Calculated properties

BeZn3Te3S in Cm / DFT-r2SCAN / static permittivity 10.0